Calculated properties

crystal, case, functional, remark, result
reaction Ir(cyclo[CCH2CH2CHCHCH2CH2CH])(Cp)* → Ir(Cp)* + cyclo[CCH2CH2CHCHCH2CH2CH]* on Ir(111), -, harmonic transition-state theory on RPBE//rev-vdW-DF2, no saddle was found on the path, decadic logarithm of the forward rate coefficient in s⁻¹ at 200 °C 1.5; decadic logarithm of the forward rate coefficient in s⁻¹ at 300 °C 3.8; decadic logarithm of the forward rate coefficient in s⁻¹ at 400 °C 5.5; base-10 logarithm of the per-site reverse rate constant in s⁻¹ at 300 °C and unit coverages 0.0
reaction H2O* + O* → 2 OH* on Mo(110) precovered with 10.7 O per nm², lateral cell area: 1.12 nm², harmonic transition-state theory on r²SCAN+rVV10//rev-vdW-DF2, the same calculation in rev-vdW-DF2 missed its lab check on clean surfaces' barriers; the layer rearranges into a lower form than its reference; the layer has a lower arrangement that the search missed, "log10(kf/s⁻¹) at 200 °C, per site at unit coverages 8.7; log10(kf/s⁻¹) at 300 °C, per site at unit coverages 9.3; log10(kf/s⁻¹) at 400 °C, per site at unit coverages 9.7"
RuH(PF3)4* → Ru(PF3)4* + H* on Ru(0001), -, harmonic transition-state theory on RPBE//rev-vdW-DF2, "a bond is so stretched that an adsorbate may be little more than its pieces; the barrier may be too low, as DFT didn't follow the whole path", decadic logarithm of the forward rate coefficient in s⁻¹ at 200 °C 7.9; decadic logarithm of the forward rate coefficient in s⁻¹ at 300 °C 8.8; decadic logarithm of the forward rate coefficient in s⁻¹ at 400 °C 9.4
CH3NH2* dissociation to CH2NH2* + H* on the NiAl(110) surface exposing both Al and Ni, -, harmonic transition-state theory on r²SCAN+rVV10//rev-vdW-DF2, the same calculation in rev-vdW-DF2 missed its lab check on barriers, decadic logarithm of the forward rate coefficient in s⁻¹ at 200 °C -0.8; decadic logarithm of the forward rate coefficient in s⁻¹ at 300 °C 1.5; decadic logarithm of the forward rate coefficient in s⁻¹ at 400 °C 3.1; base-10 logarithm of the per-site reverse rate constant in s⁻¹ at 300 °C and unit coverages 5.2; log10 of the reactive sticking probability at 300 °C -5.3